Task: estimate the r2SCAN-D4//ωB97X-D3(BJ) result for the gas-phase dissociative ionization e⁻ + Al(vinyl)Cl2 → Al(vinyl)Cl⁺ + Cl + 2 e⁻ (remark: not checked against measurements).
Answer: 0 K thermochemical limit for the reaction 12.14 eV

Q: What does ωB97M-V//ωB97X-D3(BJ) give for the gas-phase dissociative ionization e⁻ + B(OH2) → B + H2O⁺ + 2 e⁻ (remark: not checked against measurements; the neutral has a lower form)?
A: The 0 K thermochemical limit for the reaction is 12.71 eV.